First-principles data

Crystal, Symmetry, System, Theory, Remark, Result
amorphous Al2O3 with 7.2 OH per nm², -, "surface O atom (bonded to 2 Al; 4.8 Å below the adsorbate-free surface's top heavy atom) beside the adsorbed product of the step O-H* + InMe3 → O-InMe2* + CH4, coverage 0.90 per nm²", r²SCAN on r²SCAN+rVV10 geometries, "one small patch, and a learned potential made the glass; the surface is metastable, as it has a lower form; the product may have lower forms", Bader atomic charge q(O) in the electronic ground state -1.64 e; atoms-in-molecules (AIM) charge on O with the core vacancy present and its charge counted -0.91 e
amorphous SnO2, -, "reaction Sn-O + HBr → Sn-Br + H-O of one molecule with one Sn-O bond, at one 2.23 Å bond picked for a low transition state, with the attacked Sn bonded to 6 O, and the leaving O to 3 Sn at angles of 99° and 147° to the bond", PBE0-D3(BJ) on r²SCAN+rVV10 geometries, a learned potential made the glass; the molecule splits at another bond first, calculated Γ-point band gap of the product supercell 2.18 eV
SiMe3(NMe2) adsorbed on α-cristobalite SiO2(101) with 4.9 OCH3 per nm², -, "adsorbed without dissociation, 0.61/nm²", r²SCAN+rVV10, "not checked against measurements; at best metastable, as a reacted form is lower in r2SCAN+rVV10", adsorption energy (negative if bound) -0.49 eV
oxygen vacancy with incorporated sulfur near the interface between amorphous HfO₂ and the amorphous In₂O₃ beneath it, -, "2.4 Å deep in a-In₂O₃, measured from interface 1", TASK, one site in one model; the glass itself may hold the carrier; includes a wider rearrangement of the stack; its depth differs with its charge; the same calculation in HSE06 missed its lab check, "E(+4/0) − E_V, with E_V of amorphous In₂O₃ 1.44 eV"
anatase titanium(IV) oxide, -, "substitutional chromium on the titanium site, spin-polarized, total moment 2 μB at charge state +2 and 1 μB at charge state +1", DD-r²SCAN, "the same atoms are lower as another defect; the spin is unsure; other motions may carry the capture; from an extrapolated curve; such barriers missed their lab check, and real ones can be far lower", "nonradiative electron capture barrier in the Marcus approximation, charge state +2 before capture 0.62 eV"
molybdenum monocarbide (MoC), P-6m2, "vacancy-assisted gallium migration, C-site substitutional–vacancy pair, vacancy also on the C site", r²SCAN, -, q_Bader(Ga) at the transition state -0.25 e; magnetic moment of Ga at the transition state 0 Bohr magnetons; defect relaxation volume in the saddle-point configuration 12.9 Å3; d_min(Ga-Mo) at the TS 2.32 angstrom; d_min(Ga-C) at the TS 2.84 angstrom
a-InGaZnO₄ surface at a coverage of 6.9 OH/nm², -, "band of the bend of OH bonded to Ga and In (the higher in wavenumber of 2 such; one mode per cell) at the reacting site after the step O-H* + O-MoO2Cl* → (O)2MoO2* + HCl (earlier: MoO2Cl2 binds at O-H and loses Cl as HCl), A_cell = 1.2 nm²", rev-vdW-DF2, "such values missed their lab check in r2SCAN+rVV10; one small patch, and a learned potential made the glass; the product may have lower forms", harmonic wavenumber 1048 cm-1
amorphous In₃GaZn₂O₈ with an amorphous Al₂O₃ overlayer, -, O atom (bonded to 1 H at 1.00 Å and 3 In at 2.23 to 2.33 Å; bonded to the added H; 5.8 Å into the amorphous In3GaZn2O8 from the interface) at an O vacancy with added 2 H (charge +4; 6.8 Å into the amorphous In3GaZn2O8 from the interface) in a stack, PBEsol ΔSCF on HSE06 geometries, atoms' shifts narrowly missed their lab check; one small model of the interface; includes a wider rearrangement of the stack; an unsure alignment; the passivant doesn't stay bonded at the defect; the defect has rebonded away from its first site, ΔE_B(O 1s) referenced to the average line position inside the a-In₃GaZn₂O₈ layer without the defect 1.46 eV; ΔE_init(O 1s) relative to the mean binding energy inside defect-free a-In₃GaZn₂O₈ 1.02 eV; final-state contribution to the O 1s core-level shift relative to the mean line inside defect-free amorphous In₃GaZn₂O₈ 0.44 eV
cluster of 6 Zn atoms on adsorbate-free Si(100) in the p(2×2) buckled-dimer reconstruction, -, unreacted with the surface, rev-vdW-DF2, the same calculation in r2SCAN+rVV10 missed its lab check, heaped or upright minus flat-lying energy difference 1.15 eV
bare Al(111), -, "band of the rock of CH3 bonded to Si (the 3rd highest in wavenumber of 3 such; one mode per cell) at the reacting site before the step SiMe3* → SiMe2* + Me* (earlier: SiMe3(NMe2) dissociates at its bond to NMe2), 1.1 nm² cell", PBEsol, such values missed their lab check in r2SCAN+rVV10, harmonic wavenumber 640 cm-1
(001)-oriented polar orthorhombic Hf₀.₅Zr₀.₅O₂ (space group Pca2_1) between short-circuited oxygen-terminated RuO₂(100) electrodes, -, "8 cation planes thick, ordered alloy, rutile RuO2 strained to fit the film, abrupt single-domain model, polarization counted from cubic fluorite, with 1 O removed for each outermost cation at its top interface, polarized toward the top interface", r²SCAN+rVV10, not checked against measurements; an electrode reconstructed, zero-field OOP polarization of the mid-film geometry (ref. cubic fluorite) 42.2 μC cm⁻²; electric flux density at the center of the film 39.1 μC cm⁻²; out-of-plane strain at the film centre with respect to bulk constrained to the same in-plane lattice 0.0 %
Ta(CH₃OH)(CH₃O)(NH₂)(ads) → Ta(CH₃O)(NH₂)(ads) + CH₃OH(ads) on ε-TaN(10-11) (N termination), -, -, rev-vdW-DF2, this method missed its lab check, activation barrier relative to the adsorbed reactant 0.61 eV
oxygen vacancy with incorporated nitrogen near the interface between amorphous HfO₂ and the amorphous Al₂O₃ beneath it, -, "0.1 Å deep in a-Al₂O₃, measured from interface 1", HISS, one site in one model; a metastable level in HSE06; the same calculation in HSE06 missed its lab check, "E(+1/0) − E_V, with E_V of amorphous HfO₂ 3.13 eV"
a-InGaO (In:Ga = 3:1), -, "O atom (bonded to 4 In; 3.98 Å from the defect) (the lower in shift of 2 such) at interstitial H (charge +1; as a hydroxyl; nearest metals In at 2.6 Å, In at 2.6 Å, In at 2.6 Å, In at 2.8 Å and In at 3.2 Å)", r²SCAN, "not checked against measurements; a learned potential made the glass; includes a lasting rearrangement of the glass; without the cell's charged background, about 0.2 eV higher per unit of positive charge; with the core hole its sign may differ", O 1s BE shift (initial state only) vs. mean O BE of the defect-free film 0.08 eV; initial-state oxygen 1s core-electron binding energy minus that of the same atom without the defect 0.03 eV
wurtzite gallium mononitride, P6₃mc, "defect pair of substitutional calcium on the gallium site and substitutional tin on the gallium site, charge +1, spin 1/2, about C1 symmetry, nucleus: Ga with 4 N at 1.93 to 1.95 Å, 4.65 Å from the atom with the most spin", HSE06, the isotropic part lacks core polarization, isotropic hf interaction constant a of ⁶⁹Ga -8.76 MHz; axial hyperfine coupling constant b of ⁶⁹Ga (with A∥ = a + 2b) 3.19 MHz
GaAlAs₂ (space group P-4m2) with 6.25% of the As atoms replaced by C (1.4×10²¹ cm⁻³), -, "ordered alloy, neutral dopants in a periodic supercell, undoped r2SCAN lattice parameters, without SOC", LAK on r²SCAN geometries, not checked against measurements, "ΔE_V on doping (host-core aligned) 0.098 eV; VBM spectral weight 96 %; C contribution to the valence band maximum 3.4 %; shift of the conduction band minimum on doping, referenced to the host atomic cores 0.019 eV; Bloch character retained by the conduction band edge 96 %; percentage contribution of carbon to the conduction band minimum (CBM) 2.0 %"